First-principles data

Compound	System	Functional	Highest occupied molecular orbital energy at a separation of 0.35 Å [eV]	Highest occupied molecular orbital energy at a separation of 0.4 Å [eV]	Highest occupied molecular orbital energy at a separation of 0.45 Å [eV]	Highest occupied molecular orbital energy at a separation of 0.5 Å [eV]	Highest occupied molecular orbital energy at a separation of 0.6 Å [eV]	Highest occupied molecular orbital energy at a separation of 0.7 Å [eV]
isolated neutral In–In atom pair	lowest electronic state found	scalar-relativistic r2SCAN	-5.00	-4.97	-5.40	-6.19	-4.44	-4.16